{"compound": "B2 NiAl", "system": "Mg_Al, 1 in 16", "method": "r2SCAN", "lattice constant a [Å]": 2.869, "mean distance from the doped site to its 8 nearest neighbours [Å]": 2.539, "change in volume per atom [%]": 0.873}
{"compound": "InBiTe", "space_group": "Pnma", "method": "r2SCAN", "lattice constant a [Å]": 17.43, "lattice constant b [Å]": 4.432, "lattice constant c [Å]": 5.605, "density [g/cm³]": 6.926, "mean distance to the nearest neighbour [Å]": 2.877, "shortest distance between two atoms [Å]": 2.862}
{"compound": "monoclinic Cu2SiS3", "space_group": "Cc", "method": "HSE06", "lattice constant a [Å]": 6.333, "lattice constant b [Å]": 11.21, "lattice constant c [Å]": 6.282, "density [g/cm³]": 3.933, "mean distance to the nearest neighbour [Å]": 2.173, "β of the conventional cell [°]": 107.8, "measured": "a = 5.29, c = 10.156 Å (low-temperature form, 298 K, on the paper's own axes), density = 3.63 g/cm³ (low-temperature)"}
{"compound": "body-centered cubic Au", "system": "Sn_Au, 1 in 54", "method": "r2SCAN", "lattice constant a [Å]": 3.282, "mean distance from the doped site to its 8 nearest neighbours [Å]": 2.875, "change in volume per atom [%]": 0.498}
{"compound": "ZrCuGe", "space_group": "Pnma", "method": "r2SCAN", "lattice constant a [Å]": 6.563, "lattice constant b [Å]": 3.992, "lattice constant c [Å]": 7.380, "density [g/cm³]": 7.811, "mean distance to the nearest neighbour [Å]": 2.542, "shortest distance between two atoms [Å]": 2.409}
{"compound": "ordered GaAs0.125Sb0.875", "space_group": "P2", "method": "r2SCAN", "lattice constant a [Å]": 8.604, "lattice constant b [Å]": 6.065, "lattice constant c [Å]": 9.607}
{"compound": "LaAg2Al2", "space_group": "I4/mmm", "system": "In_Ag, 10% In", "method": "r2SCAN", "lattice constant a [Å]": 4.511, "lattice constant c [Å]": 10.66, "mean distance from the doped site to its 4 nearest neighbours [Å]": 2.755, "change in volume per atom [%]": 0.882}
{"compound": "In3GaSe4", "space_group": "P-6m2", "method": "r2SCAN+D3(BJ)", "lattice constant a [Å]": 3.949, "lattice constant c [Å]": 33.56}
{"compound": "CsCl-type RhIn", "system": "Ge_In, 1 in 16", "method": "r2SCAN", "lattice constant a [Å]": 3.200, "mean distance from the doped site to its 8 nearest neighbours [Å]": 2.647, "change in volume per atom [%]": -0.856}
{"compound": "Ga2AlB2P5", "space_group": "Cm", "system": "Cd substituting for Ga (site 2 of 2), 1 in 10", "method": "r2SCAN", "lattice constant a [Å]": 12.06, "lattice constant b [Å]": 3.537, "lattice constant c [Å]": 8.870, "mean distance from the doped site to its 4 nearest neighbours [Å]": 2.465, "change in volume per atom [%]": 0.578}
{"compound": "SnHgS2", "space_group": "P-3m1", "system": "Pb_Sn, 1 in 9", "method": "r2SCAN", "lattice constant a [Å]": 3.676, "lattice constant c [Å]": 9.145, "mean distance from the doped site to its 6 nearest neighbours [Å]": 2.683, "change in volume per atom [%]": 0.157}
{"compound": "IrSbTe", "space_group": "P213", "system": "Pb substituting for Sb, 1 in 8", "method": "r2SCAN", "lattice constant a [Å]": 6.463, "mean distance from the doped site to its 4 nearest neighbours [Å]": 2.778, "change in volume per atom [%]": 0.729}
{"compound": "InAl2BP4", "space_group": "Amm2", "system": "Be substituting for B, 1 in 4", "method": "r2SCAN", "lattice constant a [Å]": 3.761, "lattice constant b [Å]": 7.714, "lattice constant c [Å]": 10.80, "mean distance from the doped site to its 4 nearest neighbours [Å]": 2.305, "change in volume per atom [%]": 0.663}
{"compound": "Ca2Ir2GeSi", "space_group": "P4mm", "method": "r2SCAN", "lattice constant a [Å]": 4.148, "lattice constant c [Å]": 6.952}
{"compound": "Mg3RhAg", "space_group": "C2/c", "system": "Li substituting for Mg (next to 2 Ag, 9 Mg and 3 Rh), 1 in 18", "method": "r2SCAN", "lattice constant a [Å]": 4.552, "lattice constant b [Å]": 16.40, "lattice constant c [Å]": 4.569, "mean distance from the doped site to its 14 nearest neighbours [Å]": 3.032, "change in volume per atom [%]": -0.816}
{"compound": "Ba2LaNbO6", "space_group": "C2/m", "system": "Eu substituting for La, 1 in 4", "method": "PBEsol", "lattice constant a [Å]": 10.40, "lattice constant b [Å]": 6.020, "lattice constant c [Å]": 6.107, "mean distance from the doped site to its 6 nearest neighbours [Å]": 2.306, "change in volume per atom [%]": -1.044}